First-principles data

| crystal | symmetry | case | method | conduction band minimum below the vacuum level [eV] |
|---|---|---|---|---|
| (1 1 0) Ag2SiAs2 surface | I-42d | 9.6 Å thick film | HSE | 3.82 |